compound; symmetry; case; functional; remark; result
orthorhombic CsNdTe3Zn; Cmcm; -; Boltzmann equation in r2SCAN; -; "r2SCAN BTE coherent share of κ_lat at 300 K 11.45 %; κph anisotropy ratio (max/min, 300 K, r2SCAN-BTE) 4.01; lattice thermal conductivity along the least conductive direction at 300 K (BTE, r2SCAN) 0.31 W/m-K; mean relative phonon linewidth at 300 K (r2SCAN) 3.5 %; directionally averaged lattice contribution to the thermal conductivity at 300 K (DFT, r2SCAN) 0.744 W/m-K"
zabuyelite (Li2CO3); C2/c; (001) surface; r2SCAN; -; surface energy γ 0.3 J/m²
monoclinic STeTl; P21; -; r2SCAN+rVV10; -; atomic volume 32 Å³/atom
rhombohedral Cu3NdS3; R-3; -; HSE06; -; "ρ 5.47 g/cm^3; energy above the convex hull of competing phases 6 meV per atom"
orthorhombic PtSnSr (210); Pnma; -; r2SCAN; -; vacuum work function 3.2 eV
CoHf6N4; Cmcm; -; r2SCAN, for the best-conducting or the mean polarisation; above a zero of ε1 at 3.44 eV that is too damped to count; Epl of the lowest plasmon mode (best-conducting or average polarization) 18.85 eV
monoclinic Ag2GeS4Zn; Pc; temperature: 600, bands: hse06, carriers: electrons, doping: 19; AMSET without the carriers' screening of phonons (r2SCAN's bands fitted to HSE06's, with spin-orbit coupling); -; "AMSET electron drift mobility at T = 600 K 84 cm2/V·s; AMSET electron mobility along the second-best axis at 600 K 82 cm2/V·s; POP share of the total electron scattering rate at 600 K (pure crystal) 94 %; Fröhlich scattering rate for electrons in the pristine material at 600 K 85.4 per ps; AMSET carrier mobility at an n-type doping level of 10¹⁹ cm⁻³ and T = 600 K 65 cm2/V·s; electrical conductivity σ calculated with AMSET for 10¹⁹ cm⁻³ electron doping at 600 K 103 S/cm"
orthorhombic sodium monosulfide; Pnma; -; perturbation theory for the Raman spectrum (r2SCAN, on rev-vdW-DF2's modes); -; integrated intensity of the strongest Raman mode normalized to the total spectral area 15 %
orthorhombic ordered Sc0.25Al0.75N (010); Pmn21; -; r2SCAN; -; VBM depth below vacuum 4.5 eV
monoclinic Li5S4Y (11-1); P2/m; -; r2SCAN; -; surface energy γ 0.4 J/m²
monoclinic SbSeSn (100); C2/m; -; r2SCAN+rVV10; -; surface energy γ 0.2 J/m²
monoclinic Ca(BrO3)2·H2O (011); P21/c; -; r2SCAN; -; surface energy γ 0.3 J/m²
tetragonal Ag3Ba2Bi4Li; P4mm; -; r2SCAN; -; net magnetization 0.0 Bohr magnetons per atom
SrCu2Sb2; I4/mmm; -; r2SCAN; -; net magnetization 0.0 Bohr magnetons per atom
orthorhombic Ge2Sc7Te2; Imm2; -; PBEsol, quasi-harmonic to first order; -; "mean linear thermal expansivity at 300 K calculated with the PBEsol functional 12.5 ×10⁻⁶ K⁻¹; average linear thermal expansion coefficient from 300 to 1000 K calculated with PBEsol 13.2 ×10⁻⁶ K⁻¹; PBEsol Grüneisen parameter γ at 300 K 1.58; thermal pressure coefficient αK_T at 300 K (PBEsol) 2.93 MPa/K"
CaZrO3; R3c; -; r2SCAN; without LO-TO splitting; top zone-centre optical mode 769 cm⁻¹
orthorhombic Cd2Te3Zn (100); Imm2; -; r2SCAN+rVV10; -; surface energy γ 0.4 J/m²
tetragonal CdLi2SnTe4; I-4; -; r2SCAN; -; "shear modulus 11 GPa; Young's modulus 28 GPa"
tetragonal Ag3Ga2InSe6; I-4; -; G0W0@r2SCAN (with r2SCAN's spin-orbit coupling added); -; "computed smallest direct gap from G0W0 with spin-orbit coupling 1.24 eV; computed minimum direct gap minus fundamental gap from G0W0 with spin-orbit coupling 0.00 eV"
InSbSe3; Pnma; (001) surface; r2SCAN+rVV10; -; VBM depth below vacuum 5.8 eV
MgZn4Se5; I-4; temperature: 300; r2SCAN+rVV10; -; "r2SCAN-BTE phonon thermal conductivity at 300 K, maximised over all directions 13.72 W/m-K; lattice contribution to the thermal conductivity at 300 K (directional average, single isotope per element, r2SCAN + BTE) 13.89 W/m-K; fractional four-phonon contribution to the inverse lifetime of heat-carrying phonons at 300 K from Boltzmann transport theory at the r2SCAN level 13.6 %; Λ at κ_cum/κL = 0.5 (r2SCAN phonon BTE, 300 K) 232.1 nm; lattice contribution to the thermal conductivity along a at 300 K (Boltzmann transport, r2SCAN functional) 13.72 W/m-K; κ_lat,b (300 K, BTE, r2SCAN) 13.72 W/m-K"
orthorhombic GeO8Ti3; Amm2; -; r2SCAN; -; "lowest principal piezoelectric d coefficient (E ∥ polar axis) -9.2 pC/N; k²_max (thickness-shear mode) 10.9 %; largest thin-film transverse piezoelectric coefficient e31,f 3.28 C/m2; maximum energy harvesting figure of merit e31,f²/ε 16.6 GPa"
monoclinic ordered Mg0.8Zn0.2O; C2/m; -; HSE06; -; net magnetization 0.0 Bohr magnetons per atom
monoclinic Ga2MgSe2Te2; C2; -; HSE06; -; atomic volume 29 Å³/atom